Calculated properties

| Compound | Case | Method | Remark | Result |
|---|---|---|---|---|
| bare (110) face of tungsten | reaction [C4H9S]* + WOCl4 → Cl* + [C4H9S]WOCl3 at a full inhibitor layer of butanethiol (bound by BuSH → C4H9S* + ½ H2; 6.1 per nm²), A = 1.48 nm², P = 10 Pa | transition-state theory on rev-vdW-DF2//r2SCAN+rVV10 | not checked against measurements; from a constrained structure, not a true saddle; the adsorbed precursor is ionized, so this holds only at about one per cell; the top may be a constrained point on the way into the layer; with estimated vibrations | log10 of the net turnover frequency in s⁻¹ at 250 °C, neglecting competing reactions -33.3; log10 of the net turnover frequency in s⁻¹ at 400 °C, neglecting competing reactions -26.0; log10 of the net turnover frequency in s⁻¹ at 550 °C, neglecting competing reactions -21.4 |
| amorphous SiO2 with 4.1 OH/nm² | reaction OH* + Si(OH)(OtBu)3 → C12H27O4Si* + H2O (Si(OH)(OtBu)3 = tris(tert-butoxy)(hydroxy)silane) at a full inhibitor layer of (dimethylamino)trimethylsilane (bound by SiMe3(NMe2) + H* → SiC3H9* + C2H7N; 2.8 per nm²), A = 1.45 nm², P = 10 Pa | transition-state theory on rev-vdW-DF2//r2SCAN+rVV10 | not checked against measurements; one patch of a glass that a learned potential made; the slab has a lower form; with estimated vibrations | Ea(from adsorbed state, 250 °C) in the Arrhenius rate law 2.92 eV; decadic logarithm of the rate coefficient in s⁻¹ for reaction out of the adsorbed state at 250 °C -15.6; log10 of the fraction of impinging molecules that react at 250 °C -29.9 |
| amorphous HfO2 with 6.7 OH per nm² | reaction O-H* + Hf(MeCp)2Me(OMe) → O-Hf(MeCp)2(OMe)* + CH4 (Hf(MeCp)2Me(OMe) = methoxo(methyl)bis(methylcyclopentadienyl)hafnium) at a full inhibitor layer of ethanol (bound by EtOH + OH* → C2H5O* + H2O; 5.9 per nm²), 1.19 nm² cell | ωB97M-V//r2SCAN+rVV10 | not checked against measurements; a higher saddle may lie on the way; a surface atom is drawn up, over an unknown barrier; an unconfirmed saddle; one patch of a glass that a learned potential made | transition-state level, with the zero of energy at the separated reactants 2.57 eV; activation barrier from the adsorbed state 3.59 eV; shift of the transition-state energy by the inhibitor, inhibited less uninhibited surface, each at its best site 3.06 eV |
| bare (100) face of TiN | tris(cyclopentadienyl)lanthanum adsorbed on a full inhibitor layer of aniline (bound by aniline → C6H6N* + ½ H2; 4.5 per nm²), less one molecule per cell,, cell footprint 1.78 nm² | r2SCAN+rVV10 | not checked against measurements | energy of molecular adsorption, with negative values meaning bound -0.96 eV |
| bare (0001) face of ruthenium | reaction Cu(hfac)2 → C10HCuF12O4* + H* (by C-H scission; Cu(hfac)2 = bis(hexafluoroacetylacetonato)copper), cell footprint 1.57 nm² | r2SCAN+rVV10 | - | Bader charge of the reacting Ru atom at the transition state 0.11 e; Bader charge of the reacting C atom at the transition state -0.39 e; Bader charge of the reacting H atom at the transition state 0.01 e |
| bare (111) face of copper | reaction Mo(NtBu)2(NMe2)2 → C12H29MoN4* + H* (by C-H scission; Mo(NtBu)2(NMe2)2 = bis(tert-butylimido)bis(dimethylamido)molybdenum), A = 1.48 nm², P = 10 Pa | transition-state theory on rev-vdW-DF2//r2SCAN+rVV10 | this method missed its lab check on sticking probabilities; assumes that the H is carried off | log10 of the net turnover frequency in s⁻¹ at 150 °C, neglecting competing reactions -1.5; log10 of the net turnover frequency in s⁻¹ at 250 °C, neglecting competing reactions -2.1; log10 of the net turnover frequency in s⁻¹ at 350 °C, neglecting competing reactions -2.5; log10 of the net turnover frequency in s⁻¹ at 450 °C, neglecting competing reactions -2.8 |